First-principles data

Formula  Symmetry  Case  Method  Remark  Result  experimental value
intermetallic TiMoAl4  I-4m2  neutral aluminum vacancy (VAl) (next to 8 Al and 4 Mo), supercell of 48 atoms  hybrid DFT (HSE06)  -  electronic DOS in a window of about ±0.4 eV centered on the Fermi energy 0.430 states/eV per atom  -
Sc10Sn3Sb3  P31m  -  DFT (r2SCAN)  -  electronic DOS in a window of about ±0.4 eV centered on the Fermi energy 0.754 states/eV per atom  -
ordered YAs0.25Sb0.75  Cmmm  tin replacing arsenic (SnAs), 1 in every 4 substituted  MVS  -  electronic DOS in a window of about ±0.4 eV centered on the Fermi energy 0.156 states/eV per atom  -
intermetallic Y2IrIn  P4/mmm  neutral yttrium-on-iridium antisite defect (YIr), supercell of 32 atoms  hybrid DFT (HSE06)  -  electronic DOS in a window of about ±0.4 eV centered on the Fermi energy 0.467 states/eV per atom  -
ZrIn2Ga  P4/mmm  -  hybrid DFT (HSE06)  -  electronic DOS in a window of about ±0.4 eV centered on the Fermi energy 0.348 states/eV per atom  -
Ta2VC2Si  I4mm  neutral Si-on-Ta antisite (5-fold site), 30-atom cell  DFT (PBEsol)  -  electronic DOS in a window of about ±0.4 eV centered on the Fermi energy 0.406 states/eV per atom  -
intermetallic In7Sn3  P6_3mc  mercury replacing indium (HgIn) (6-fold site), 1 in every 28 substituted  DFT-LDA  -  electronic DOS in a window of about ±0.4 eV centered on the Fermi energy 0.508 states/eV per atom  -
C2Hf5N4V  P3m1  neutral nitrogen-on-carbon antisite defect (N_C) (next to 3 Hf and 3 V), supercell of 48 atoms  r2SCAN+D3(BJ)-ATM  doubtful: the cells may differ in a second way, such as a distortion that only some of them made, so their differences needn't come from the stated change  electronic DOS in a window of about ±0.4 eV centered on the Fermi energy 0.273 states/eV per atom  -
CuCoSnSe4 (copper cobalt tin selenide)  Imma  -  DFT-LDA  -  electronic DOS in a window of about ±0.4 eV centered on the Fermi energy 0.434 states/eV per atom  -
intermetallic Fe2Rh4Pt3  C2/m  -  hybrid DFT (HSE06)  not the ground state  electronic DOS in a window of about ±0.4 eV centered on the Fermi energy 0.568 states/eV per atom; spin polarization ratio near the Fermi energy -21.05 %; highest spin magnetic moment among all atomic sites 3.655 Bohr magnetons  -
intermetallic TaNb6Pd  I4/mmm  neutral niobium-on-palladium antisite defect (NbPd), supercell of 32 atoms  BEEF-vdW  -  electronic DOS in a window of about ±0.4 eV centered on the Fermi energy 1.010 states/eV per atom  -
PdCu6  R-3m  Ag substituting for Cu (site 3 of 3), 1 in 24  DFT (PBEsol)  -  electronic DOS in a window of about ±0.4 eV centered on the Fermi energy 0.303 states/eV per atom  -
CoPt4Ni3Si8 (cobalt platinum nickel silicide)  Pm  -  DFT (PBEsol)  -  electronic DOS in a window of about ±0.4 eV centered on the Fermi energy 0.255 states/eV per atom  -
MoNbSSe3  Pmm2  -  DFT-LDA  -  electronic DOS in a window of about ±0.4 eV centered on the Fermi energy 0.520 states/eV per atom  -
AsS2Sb2  C2/m  palladium replacing sulfur (PdS) (3-fold site), 1 in every 12 substituted  rVV10  -  electronic DOS in a window of about ±0.4 eV centered on the Fermi energy 0.087 states/eV per atom  -
intermetallic Mg5IrPt4  P4/mmm  neutral magnesium-on-platinum antisite defect (MgPt) (next to 8 Mg and 6 Pt), supercell of 40 atoms  r2SCAN+SOC  -  electronic DOS in a window of about ±0.4 eV centered on the Fermi energy 0.347 states/eV per atom  -
Pd9Ni2Te (palladium nickel telluride)  P4/mmm  -  DFT (r2SCAN)  doubtful: the run may have ended in a false, metastable or unconverged electronic or spin state  electronic DOS in a window of about ±0.4 eV centered on the Fermi energy 1.097 states/eV per atom; spin polarization ratio near the Fermi energy -43.60 %; highest spin magnetic moment among all atomic sites 1.048 Bohr magnetons  -
BiSb4Sc5  Immm  tin replacing antimony (SnSb) (site 2 of 2), with 12.5% tin  DFT (PBEsol)  -  electronic DOS in a window of about ±0.4 eV centered on the Fermi energy 0.278 states/eV per atom  -
cubic perovskite SrFeO3  Pm-3m  -  r2SCAN+rVV10  -  electronic DOS in a window of about ±0.4 eV centered on the Fermi energy 0.165 states/eV per atom; spin polarization ratio near the Fermi energy 11.13 %; highest spin magnetic moment among all atomic sites 3.290 Bohr magnetons  ordered moment 2.7 μB (perovskite, for Fe, 77 K, helical spin structure)
intermetallic RuAl5  I4/mcm  -  DFT-LDA  -  electronic DOS in a window of about ±0.4 eV centered on the Fermi energy 0.460 states/eV per atom  -
BaSrPd2P2 (barium strontium palladium phosphide)  P-3m1  selenium replacing phosphorus (SeP), 1 in every 8 substituted  WC  -  electronic DOS in a window of about ±0.4 eV centered on the Fermi energy 0.560 states/eV per atom  -
intermetallic Ca4Cu  Pm-3m  -  r2SCAN+SOC  doubtful  electronic DOS in a window of about ±0.4 eV centered on the Fermi energy 0.979 states/eV per atom  -
C2Hf2NZr  Cm  -  DFT (PBEsol)  -  electronic DOS in a window of about ±0.4 eV centered on the Fermi energy 0.177 states/eV per atom; energy of mixing ΔE_mix (reference states: Zr3C2N and Hf3C2N, both in space group P-3m1) 3.238 meV/atom  -
Pd3Au8  C2/m  Hg substituting for Au (site 3 of 4), 1 in 24  r2SCAN+SOC  -  electronic DOS in a window of about ±0.4 eV centered on the Fermi energy 0.311 states/eV per atom  -